Calculated properties

| Crystal | System | Theory | Remark | Result |
|---|---|---|---|---|
| fluorinated monoclinic HfO2(-111), with 18.3 F per nm² | surface Hf atom (bonded to 3 O and 4 F, and to F of the adsorbate; 2.2 Å below the adsorbate-free surface's top heavy atom) beside intact adsorbed SiF4, coverage 0.76 per nm² | HSE06 ΔSCF on r²SCAN+rVV10 geometries | its lab check passed, but had no case like this; the surface is metastable, as it has a lower form; its calibration, in a metal, may not carry over; less sure for a transition metal in a compound | Hf 4f7/2 core-level binding energy (CLBE, from the surface's pre-adsorption vacuum level, aligned to one measured peak) 25.05 eV |
| amorphous indium gallium oxide with an atomic In:Ga ratio of 2:1 | O atom (bonded to 3 In and 1 Ga; 3.95 Å from the defect) at interstitial H (charge -1; as a hydroxyl; nearest metals Ga at 2.4 Å, In at 2.5 Å, In at 2.7 Å, In at 2.9 Å and In at 3.0 Å) | LAK on r²SCAN geometries | such values missed their lab check; a learned potential made the glass; the structure isn't a minimum in HSE06; it may ionize in a larger cell; metals trap two of the electrons, and in HSE06 such forms are almost never as stable as charge +1 | ¹⁷O quadrupole coupling C_Q (eQV_zz/h) -2.11 MHz |
| gaseous CoCl2(NH3) | name: amminedichlorocobalt | G0W0@ωB97X-D3(BJ)//ωB97X-D3(BJ) | not checked against measurements | BE of occupied level 7 (levels counted from the highest, degeneracies grouped) 11.6 eV; BE of occupied level 8 (levels counted from the highest, degeneracies grouped) 11.7 eV; BE of occupied level 9 (levels counted from the highest, degeneracies grouped) 11.8 eV; BE of occupied level 10 (levels counted from the highest, degeneracies grouped) 11.9 eV; BE of occupied level 11 (levels counted from the highest, degeneracies grouped) 12.8 eV; BE of occupied level 12 (levels counted from the highest, degeneracies grouped) 12.9 eV |
| amorphous In-Ga-Zn-O (In:Ga:Zn = 5:1:3) | O atom (bonded to 2 In and 1 Zn; to 2 In and 2 Zn without the defect; 1.32 Å from the defect) at interstitial H (charge -1; as a hydroxyl; nearest metals Ga at 2.3 Å, Zn at 2.4 Å, In at 2.7 Å, Zn at 2.8 Å and In at 2.9 Å) | HSE06 on r²SCAN geometries | such values missed their lab check; a learned potential made the glass; it may ionize in a larger cell; metals trap two of the electrons, and in HSE06 such forms are almost never as stable as charge +1; includes a lasting rearrangement of the glass | ¹⁷O quadrupole coupling C_Q (eQV_zz/h) -3.22 MHz |
| amorphous SiO2 with 4.1 OH per nm² | band of the symmetric N-C stretch of CH3 bonded to N (2 modes per cell) at the reacting site before the step O-H* + O-Hf(C5H5)(NMe2)2* → (O)2Hf(C5H5)(NMe2)* + HNMe2 (earlier: HfCp(NMe2)3 binds at O-H and loses NMe2 as HNMe2), 1.5 nm² cell | DFT-PBEsol | not checked against measurements; one small patch, and a learned potential made the glass | infrared intensity per cell for polarization perpendicular to the surface 33 km/mol |
| amorphous In-Ga-Zn oxide (In:Ga:Zn = 1:3:6) | O atom (bonded to 1 Ga and 2 Zn; 2.74 Å from the defect) at interstitial H (charge +1; as a hydroxyl; nearest metals Zn at 2.3 Å, Ga at 2.5 Å, Ga at 2.6 Å, Zn at 2.7 Å and Ga at 3.1 Å) | DFT (r2SCAN) | not checked against measurements; a learned potential made the glass; without the cell's charged background, about 0.2 eV higher per unit of positive charge; with the core hole its sign may differ | initial-state contribution to the O 1s binding energy shift from the average over O atoms in the defect-free film -0.11 eV; ΔEB(O 1s, initial state) with respect to the same site in the defect-free cell 0.00 eV |
| a 5-atom Sn cluster on Mo(110), with half a layer of O in threefold hollows (2×1) | unreacted with the surface | r²SCAN+rVV10 | this method missed its lab check; a larger cell may hold a lower, longer shape | heaped or upright form energy, taken relative to the flat-lying form 0.69 eV |
| bare (11-20) face of GaN | reaction AsH3(g) → AsH2* + H* (dissociative adsorption; AsH2 goes to the Ga atom and H to the N atom) at two bonded surface atoms (bare Ga and bare N), 1.14 nm² cell | RPBE//r²SCAN+rVV10 | not checked against measurements | energy change on reactant adsorption (adsorbed minus separated) -0.17 eV; relative energy of the product (non-interacting reactants taken as zero) -1.07 eV |
| wurtzite GaN with Mg on 16.7% of the cation sites and Si on 16.7% of the cation sites | (0001) film at 0% biaxial strain, one quasi-random Ga32Mg8Si8N48 cell, uniform polarization reversal through the layered hexagonal structure | HSE06 on r²SCAN+rVV10 geometries | - | calculated electronic band gap (at the transition state) 3.0 eV |
| the reaction SiHCl3* → SiHCl2* + Cl* on Si-terminated tetragonal MoSi2(112) precovered with 12.1 O per nm² | 1.24 nm² cell | harmonic transition-state theory on rev-vdW-DF2 | this method missed its lab check on clean surfaces' barriers; the surface itself rearranges; the layer has a lower arrangement that the search missed; may include a further rebuilding of the surface; the barrier may be too low, as DFT didn't follow the whole path | log10 of the rate constant of the forward reaction in s⁻¹ at 200 °C -0.7; log10 of the rate constant of the forward reaction in s⁻¹ at 300 °C 1.6; log10 of the rate constant of the forward reaction in s⁻¹ at 400 °C 3.2; base-10 logarithm of the per-site reverse rate constant in s⁻¹ at 300 °C and unit coverages 1.2 |
| elementary step SiH2I2* → SiHI2* + H* on the Cl-precovered (8.8 per nm²) Si-terminated RhSi(011) surface of MnP type, axes b < a < c | 1.58 nm² cell | r²SCAN+rVV10//rev-vdW-DF2 | the same calculation in rev-vdW-DF2 missed its lab check on clean surfaces' barriers; any barrier to entering the layer is left out; no saddle, and the path may rise further | peak energy of the proposed reaction pathway with respect to the gaseous reactant -0.18 eV |
| N-substituted o-ZrO2 (Pca2₁, polar) with N on 3.12% of anion sites and compensating vacancies on 1.56% of O sites | (001) film at +2% biaxial strain, Zr32O61N2 cell, uniform polarization reversal through the tetragonal structure | DFT (LDA) | not checked against measurements; the tetragonal structure is distorted | barrier height for polarization switching 33.6 meV per formula unit; ΔE(reversed − initial), same dopant site occupancy 10.4 meV per formula unit; half the switched polarization along c 46.1 μC/cm² |
| amorphous In-Zn oxide (In:Zn = 1:5) | O atom (bonded to 4 Zn; 3.55 Å from the defect) at an O vacancy with one H 2.7 Å away (charge -1; as H on metal; the missing O was bonded to 4 Zn; the metals nearest to the vacant site are Zn at 1.6 Å, Zn at 1.7 Å, Zn at 1.7 Å, Zn at 2.8 Å and Zn at 3.1 Å) | HSE06 on r²SCAN geometries | such values missed their lab check; a learned potential made the glass; metals trap two of the electrons, and in HSE06 such forms are almost never as stable as charge +1 | ¹⁷O quadrupole coupling C_Q (eQV_zz/h) 1.36 MHz |
| hydrolytic cleavage of the silicon–oxygen bond of the SiO2 model compound SiF3-OSiF3 facilitated by aqueous H3PO4 | 3 further explicit waters, etchant at 1 mol/L, an alternative to the lowest path found, associative path | LC-ωPBE-D3(BJ)/SMD//B3LYP-D4 | this method missed its lab check; rough, as a constrained structure stands in for a saddle; the vibrations don't confirm a saddle | effective activation Gibbs energy at 25 °C (maximum rise above the lowest preceding minimum, reactants included) 34.6 kJ mol⁻¹ |
| Ru(C6H6)(chd)* → Ru(cyclo[CCHCHCHCHCH])(chd)* + H* on Ru(10-15) with 5.9 NH/nm² preadsorbed | 1.69 nm² cell, chd: 1,3-cyclohexadiene | harmonic transition-state theory on rev-vdW-DF2 | this method missed its lab check on clean surfaces' barriers; the layer rearranges into a higher form than its reference, and a lower one may exist; the search may have missed a lower arrangement of the layer; may be too fast, as any rise to the separated fragments isn't counted | log10 of the rate constant of the forward reaction in s⁻¹ at 200 °C 8.0; log10 of the rate constant of the forward reaction in s⁻¹ at 300 °C 8.9; log10 of the rate constant of the forward reaction in s⁻¹ at 400 °C 9.5; log₁₀ of the reaction probability per gas-surface collision at 300 °C, without blocking by the layer 0.0 |
| wurtzite AlN with Be on 4.17% of the cation sites and Ti on 4.17% of the cation sites | stress-free, one quasi-random Al44Be2Ti2N48 cell | DFT (LDA) | not checked against measurements | a-axis length 3.088 Å; c-axis lattice constant 4.923 Å |
| bare MnO(100) | reaction Mn* + NbF5(g) → [1 Nb in Mn's place, with 3 F adsorbed]* + MnF2(g) at a top Mn atom (originally bonded to 5 O), 1.35 nm² cell | RPBE//r²SCAN+rVV10 | not checked against measurements | ΔE_rxn of the conversion 0.03 eV |
| aqueous cleavage of the Si-O bond of Si(OSiH3)2(O⁻)-OSiH3 (a cluster model of SiO2 in an alkali) by F⁻ | 3 further explicit waters, etchant at 1 mol/L, associative path | r²SCAN-D4/SMD//B3LYP-D4 | this method missed its lab check; a structure keeps a stray imaginary mode; continuum solvation is poor at so high a charge | Gibbs energy of the second transition state relative to the separated reactants, Si–O forms and Si–O breaks, 25 °C 68.1 kJ mol⁻¹ |
| A-lanthanum oxide | iron at the lanthanum position (Fe(La)) | DD-RSH-CAM | a further charge may be stable; this method missed its lab check | highest stable charge state 3 e; lowest thermodynamically stable charge state -3 e |
| gaseous KC3H9OSi in the saturated vapor over solid K4(OSiMe3)4 | molecular crystal, space group F-43c, 2 formula units per primitive cell | r²SCAN+rVV10//rev-vdW-DF2 | the same calculation in rev-vdW-DF2 missed its lab check on differences between like compounds; melting and decomposition are ignored | mole fraction at T(P_vap = 1 Torr) 9.9e-07 |
| amorphous In-Ga-Zn-O (In:Ga:Zn = 1:2:1) | H atom (of a hydroxyl; nearest O at 1.002 and 1.64 Å; its O has Ga at 1.84 Å (which has 4 O), In at 2.11 Å (6 O)) at an O vacancy holding two H (charge +2; as one H on metal and a hydroxyl; the missing O was bonded to 1 In, 1 Ga and 1 Zn; nearest metals Zn at 1.9 Å, Ga at 2.1 Å, In at 2.9 Å, Ga at 3.3 Å and Ga at 3.3 Å) | DFT (r2SCAN) | such values missed their lab check, which had only other elements; a learned potential made the glass | nuclear quadrupole coupling constant C_Q of ²H 0.185 MHz; asymmetry ηQ of the quadrupole coupling tensor 0.13 |
| Rh_Co in CoSi2(110) (Co/Si-terminated, site depth 1.9 Å) | - | RPBE on rescaled rev-vdW-DF2 geometries | the same calculation in rev-vdW-DF2 missed its lab check on pure metals | ΔE for host + Rh(s) → host with Rh replacing one Co + Co(s, ferromagnetic) 0.01 eV; energy change on moving the impurity to this site from an equivalent site 3.8 Å below the surface 0.07 eV |
| Si3N4 on the polar faces of Al0.25Ga0.75N | Si atom (bonded to 4 N at 1.68 to 1.88 Å; 2.4 Å from the defect's centre; 4.4 Å into the amorphous Si3N4 from the interface at the N face (000-1) of Al0.25Ga0.75N) at an N vacancy (charge +3; 5.3 Å into the amorphous Si3N4 from the interface at the N face (000-1) of Al0.25Ga0.75N) in a stack | r²SCAN ΔSCF on HSE06 geometries | atoms' shifts narrowly missed their lab check; one small model of the interface; includes a wider rearrangement of the stack; atoms move off their sites; the frozen core made Si's shifts 12% too large in test molecules | Si 2p binding energy shift with respect to the same atom without the defect 1.12 eV |
| reaction SiH3CH3* → CH3* + SiH3* on Si-terminated IrSi(011) (axes b < a < c) precovered with 4.4 PF3 per nm² | 1.57 nm² cell | harmonic transition-state theory on rev-vdW-DF2 | this method missed its lab check on clean surfaces' barriers; an adsorbed state may be short-lived | base-10 logarithm of the per-site reverse rate constant in s⁻¹ at 300 °C and unit coverages -7.1 |